Calculated properties

r2SCAN gives Sc$_{4}$GeS$_{2}$ in Cmcm a mean interband ε2 from 800 to 2500 nm of 25.
r2SCAN predicts that InRu$_{6}$Hf$_{5}$ in Immm has a mean interband ε2 from 800 to 2500 nm of 20.
r2SCAN predicts that Ni$_{2}$CaH$_{6}$ in P6/mmm has a mean interband ε2 from 800 to 2500 nm of 8.0.
r2SCAN gives AuAgPd$_{2}$ in P4/mmm a mean interband ε2 from 800 to 2500 nm of 26.
r2SCAN gives AlGaHf in Cmmm a mean interband ε2 from 800 to 2500 nm of 34.
r2SCAN predicts that MgAg9Al2 in P4/mmm has a mean interband ε2 from 800 to 2500 nm of 19.
r2SCAN predicts that SnY$_{2}$ in Pnma has a mean interband ε2 from 800 to 2500 nm of 29.
r2SCAN gives ScIrAu2 in P4/mmm a mean interband ε2 from 800 to 2500 nm of 19.
r2SCAN predicts that Ca2CoZnC in P4/mmm has a mean interband ε2 from 800 to 2500 nm of 22.
r2SCAN predicts that CuTa$_{4}$P in P4/mcc has a mean interband ε2 from 800 to 2500 nm of 35.
r2SCAN gives GaPdRhZr in I-4m2 a mean interband ε2 from 800 to 2500 nm of 30.
r2SCAN predicts that In$_{4}$Rh$_{2}$LaCa in Amm2 has a mean interband ε2 from 800 to 2500 nm of 31.
r2SCAN predicts that CoTi$_{6}$Te$_{2}$ in P-62m has a mean interband ε2 from 800 to 2500 nm of 39.
r2SCAN predicts that Zr3Ru in Cmcm has a mean interband ε2 from 800 to 2500 nm of 48.
r2SCAN gives Fe$_{5}$Zr$_{2}$B$_{4}$ in Fmmm a mean interband ε2 from 800 to 2500 nm of 34.
r2SCAN predicts that CuLaAs in P6$_{3}$/mmc has a mean interband ε2 from 800 to 2500 nm of 5.6.
r2SCAN gives Pt2CuB in Cmcm a mean interband ε2 from 800 to 2500 nm of 33.
r2SCAN predicts that ZrPdAl5 in P4/mmm has a mean interband ε2 from 800 to 2500 nm of 23.
r2SCAN gives NbVRh in Imma a mean interband ε2 from 800 to 2500 nm of 55.
r2SCAN predicts that Al$_{8}$PdY$_{2}$ in P4/mmm has a mean interband ε2 from 800 to 2500 nm of 22.
r2SCAN gives RhRu$_{4}$Zr$_{5}$ in P4/mmm a mean interband ε2 from 800 to 2500 nm of 35.
r2SCAN predicts that PtIr$_{6}$Rh in P4/mmm has a mean interband ε2 from 800 to 2500 nm of 60.
r2SCAN gives MnVAs in P4/nmm a mean interband ε2 from 800 to 2500 nm of 32.
r2SCAN gives Au$_{3}$Pd$_{4}$Y$_{2}$ in C2/m a mean interband ε2 from 800 to 2500 nm of 33.